Simulation summary

scalar-relativistic CCSD(T) run on Ni–Pt pair (neutral atoms, isolated), lowest-energy electronic solution found, vs. two non-interacting atoms (remark: not checked against measurements) finished: interatomic potential at 0.9 Å = 255.2 eV
scalar-relativistic Hartree-Fock run on Ga–Sb pair (neutral atoms, isolated), lowest-energy electronic solution found, vs. two non-interacting atoms (remark: not checked against measurements) finished: interatomic potential at 1.3 Å = 45.95 eV, interatomic potential at 1.4 Å = 30.55 eV, interatomic potential at 1.5 Å = 20.52 eV, interatomic potential at 1.6 Å = 13.85 eV, interatomic potential at 1.8 Å = 6.340 eV, interatomic potential at 2 Å = 2.406 eV
scalar-relativistic Hartree-Fock run on N–Ar pair (neutral atoms, isolated), lowest-energy electronic solution found, vs. two non-interacting atoms (remark: not checked against measurements) finished: interatomic potential at 1.4 Å = 7.666 eV, interatomic potential at 1.5 Å = 6.478 eV, interatomic potential at 1.6 Å = 5.699 eV, interatomic potential at 1.8 Å = 3.966 eV, interatomic potential at 2 Å = 2.194 eV, interatomic potential at 2.2 Å = 1.170 eV
scalar-relativistic r²SCAN run on an isolated pair of neutral Y and Ir atoms, lowest electronic state found, relative to the separate atoms (remark: not checked against measurements; lacks spin-orbit coupling, which matters here) finished: interatomic potential at 1.1 Å = 138.1 eV, interatomic potential at 1.2 Å = 83.16 eV, interatomic potential at 1.3 Å = 48.95 eV, interatomic potential at 1.4 Å = 27.45 eV, interatomic potential at 1.5 Å = 13.94 eV, interatomic potential at 1.6 Å = 5.538 eV
scalar-relativistic ωB97M-V run on O–Zn pair (neutral atoms, isolated), lowest-energy electronic solution found, vs. two non-interacting atoms (remark: not checked against measurements) finished: interatomic potential at 0.125 Å = 11408.5 eV, interatomic potential at 0.15 Å = 8211.7 eV, interatomic potential at 0.2 Å = 4653.0 eV, interatomic potential at 0.25 Å = 2908.5 eV, interatomic potential at 0.3 Å = 1959.8 eV, interatomic potential at 0.35 Å = 1352.8 eV
scalar-relativistic ωB97M-V run on P–Y pair (neutral atoms, isolated), lowest-energy electronic solution found, vs. two non-interacting atoms (remark: not checked against measurements) finished: interatomic potential at 0.5 Å = 1155.8 eV, interatomic potential at 0.6 Å = 652.0 eV, interatomic potential at 0.7 Å = 402.6 eV, interatomic potential at 0.8 Å = 265.3 eV, interatomic potential at 0.9 Å = 176.9 eV, interatomic potential at 1 Å = 117.0 eV
scalar-relativistic ωB97M-V run on La–Hg pair (neutral atoms, isolated), lowest-energy electronic solution found, vs. two non-interacting atoms (remark: not checked against measurements) finished: interatomic potential at 2.6 Å = 0.508 eV, interatomic potential at 2.8 Å = 0.088 eV, interatomic potential at 3 Å = -0.051 eV
scalar-relativistic MP2 run on an isolated pair of neutral Li and W atoms, lowest electronic state found, relative to the separate atoms (remark: not checked against measurements) finished: interatomic potential at 0.125 Å = 9297.1 eV, interatomic potential at 0.15 Å = 6629.2 eV, interatomic potential at 0.2 Å = 3660.3 eV, interatomic potential at 0.25 Å = 2216.5 eV, interatomic potential at 0.3 Å = 1444.5 eV, interatomic potential at 0.35 Å = 987.5 eV
scalar-relativistic LDA run on Ti–Hg pair (neutral atoms, isolated), lowest-energy electronic solution found, vs. two non-interacting atoms (remark: not checked against measurements) finished: interatomic potential at 2.2 Å = 0.122 eV, interatomic potential at 2.4 Å = -0.572 eV, interatomic potential at 2.6 Å = -0.783 eV
scalar-relativistic Hartree-Fock run on an isolated pair of neutral Pd and Xe atoms, lowest electronic state found, relative to the separate atoms (remark: not checked against measurements) finished: interatomic potential at 2.4 Å = 0.673 eV
scalar-relativistic ωB97M-V run on an isolated pair of neutral Fe and Ga atoms, lowest electronic state found, relative to the separate atoms (remark: not checked against measurements) finished: interatomic potential at 2 Å = -0.122 eV, interatomic potential at 2.2 Å = -0.843 eV
scalar-relativistic Hartree-Fock run on B–Se pair (neutral atoms, isolated), lowest-energy electronic solution found, vs. two non-interacting atoms (remark: not checked against measurements) finished: interatomic potential at 0.8 Å = 84.37 eV, interatomic potential at 0.9 Å = 53.93 eV, interatomic potential at 1 Å = 33.35 eV, interatomic potential at 1.1 Å = 19.34 eV, interatomic potential at 1.2 Å = 10.02 eV, interatomic potential at 1.3 Å = 4.043 eV